| Compound | System | Method | Remark | Result |
|---|---|---|---|---|
| a-Al₂O₃ with an OH site density of 7.2 sites/nm² | reaction [C5H7O2]* + AlMe2(OiPr) → Me* + [C5H7O2]AlMe(OiPr)* (AlMe2(OiPr) = isopropoxodimethylaluminium) at a full inhibitor layer of acetylacetone (enol) (bound by Hacac + OH* → C5H7O2* + H2O; 3.6 per nm²), lateral cell area: 1.11 nm² | HSE06-D3(BJ)//r2SCAN+rVV10 | not checked against measurements; a product has no bond to the surface, and might desorb; one patch of a glass that a learned potential made; the slab has a lower form | reaction energy before product desorption, relative to the separated reactants -2.44 eV |
| A-lanthana | missing La atom (v_La), overall spin moment 1 μB when the defect charge is 0, 0 μB when it is -1, metastable arrangement when it is -1 | DD-r2SCAN | the same atoms are lower as another defect | offset ΔQ of the potential energy curve minima for charge states 0 and -1 3.65 amu^½ Å; largest shift in atomic position between the relaxed 0 and -1 charge states 0.26 angstrom |